crystal & symmetry & system & method & remark & result \\
\hline
3C-CSi & F-43m & Pt_C center, with 1 × 10²⁰ cm⁻³ of charge-neutral defects & r2SCAN + T-matrix and Boltzmann transport & this method missed its lab check & mean phonon-defect scattering rate from the force-constant change alone (2 THz) 0.13 ns⁻¹; mean phonon-defect scattering rate from the force-constant change alone (3 THz) 0.78 ns⁻¹; mean phonon-defect scattering rate from the force-constant change alone (4 THz) 3.3 ns⁻¹; mean phonon-defect scattering rate from the force-constant change alone (6 THz) 47 ns⁻¹; mean phonon-defect scattering rate from the force-constant change alone (8 THz) 160 ns⁻¹; mean phonon-defect scattering rate from the force-constant change alone (12 THz) 98 ns⁻¹ \\
corundum-type Ga2O3 & - & Hf_Ga center, q = +1, defect density 1×10²⁰ cm⁻³, without phonon-carrier scattering & r2SCAN + T-matrix and Boltzmann transport & this method missed its lab check on dopants that give free carriers; the defect's scattering is probably a little low & mean phonon-defect scattering rate from the force-constant change alone (1.5 THz) 0.31 ns⁻¹; mean phonon-defect scattering rate from the force-constant change alone (2 THz) 1.1 ns⁻¹; mean phonon-defect scattering rate from the force-constant change alone (3 THz) 9.7 ns⁻¹; mean phonon-defect scattering rate from the force-constant change alone (4 THz) 45 ns⁻¹; mean phonon-defect scattering rate from the force-constant change alone (6 THz) 24 ns⁻¹; mean phonon-defect scattering rate from the force-constant change alone (8 THz) 74 ns⁻¹ \\